Calculated properties

1. Heusler YCu2In [Fm-3m]: r²SCAN formation energy -0.36 eV per atom
2. tetragonal Mg8PdHg [P4/mmm]: r²SCAN net magnetic moment 0.00 μB per atom
3. rhombohedral ScV3O9 [R32]: r²SCAN density 2.56 g/cm³, energy above competing phases 24 meV/atom, cohesive energy 6.12 eV/atom
4. rhombohedral yttrium(III) fluoride (YF3) [R-3c]: r²SCAN density 2.94 g/cm³ [observed: YF3 (Pnma): density = 5.07 g/cm³]